Computed values

Formula  Space group  Case  Method  Remark  Result
CrNbS4  No. 65  +2% uniaxial strain parallel to [001]  PBEsol  -  N(E) within ~0.2 eV of EF 0.487 states/eV per atom; spin polarisation in the vicinity of the Fermi level 29.14 %; highest spin magnetic moment among all atomic sites 2.208 Bohr magnetons; ΔE vs. the undeformed cell 2.369 meV per atom; longitudinal stress in uniaxial tension (+) or compression (−) 2.245 GPa
Rh3Se8  No. 148  -  PW91  doubtful: it includes the strain energy of another functional's geometry  E_f -0.37 eV/atom